| crystal | case | method | remark | Sc substitution energy, bixbyite-structure Sc2O3 consumed and monoclinic HfO2 produced [eV per Sc] |
|---|---|---|---|---|
| a free-standing (100) film of 6 cation layers cut from polar orthorhombic (Pca21) Hf0.5Zr0.5O2 | polar axis c, Hf and Zr in alternate planes, 1×2 cell, bare, doped with 2 Sc for Hf and 1 O vacancy per 51 Å² cell, dopants in the middle layers | PBEsol on r2SCAN+rVV10 geometries | not checked against measurements; the doped film is only metastable; includes a rearrangement of a face | 0.511 |